DFT results

hexagonal MnIn (P6/mmm, no. 191) was studied in HISS, where its average DOS within approximately ±0.2 eV of the Fermi level equals 0.349 states/eV per atom, its spin polarization ratio near the Fermi energy equals -14.32 % and its highest spin moment of any atom equals 4.438 Bohr magnetons. rhombohedral CdInSbSe (R3m, no. 160) was studied in TASK, where its computed minimum direct energy gap equals 0.767 eV. Within MS-PBEl, orthorhombic Zr3TiN2 (Amm2, no. 38) (remark: doubtful: it includes the strain energy of another functional's geometry) is found to have an E_form of -1.2 eV/atom. Within WC, CsCl-type RhIn (Pm-3m, no. 221) (-1% biaxial strain in the (001) plane) is found to have an average DOS within approximately ±0.2 eV of the Fermi level of 0.478 states/eV per atom and an average electron speed at the Fermi level of 4.804 10⁵ m/s. AgAlSiO4 (I-4) was studied in r2SCAN, where its computed minimum direct energy gap equals 3.216 eV. Within r2SCAN, trigonal AlB7N8 (P3m1, no. 156) (+1% biaxial strain in the (0001) plane, other dimensions held) is found to have a strain energy of 3.380 meV per atom and a mean in-plane stress (negative in compression) of 8.953 GPa. hexagonal nickel nitride (Ni3N) (P-6m2, no. 187) was studied in LDA, where its V/N equals 9 A^3/atom. Within r2SCAN+D3(BJ), TiZrSnS6 (Cm) (-0.8% biaxial strain in the (001) plane) is found to have a longest Sn–neighbour distance in the first coordination sphere of 2.651 Å and a lattice strain Δd/d0 of the (001) planes of 0.517 %. Within Stillinger-Weber (force field), CdHgZn2Te2Se2 (Cm) is found to have a transverse sound velocity vt of the polycrystalline aggregate of 1.912 km s⁻¹ and a ΘD (elastic) of 209.4 K. tetragonal YAg2Ga2 (I4/mmm, no. 139) was studied in HSE06, where its frequency of the lowest Γ-point optical mode (negative values denote imaginary frequencies) equals 75.46 cm⁻¹. trigonal Ca3Mg2Cu2As4 (P-3m1, no. 164) was studied in PET-OMAD-S (machine-learned potential), where its frequency of the lowest Γ-point optical mode (negative values denote imaginary frequencies) equals 61.11 cm⁻¹. Within PBEsol, rhombohedral YSc2In2N5 (R-3m, no. 166) (-2.25% biaxial strain in the (0001) plane) (remark: without LO-TO splitting) is found to have an ω_max(Γ) of 627 cm⁻¹.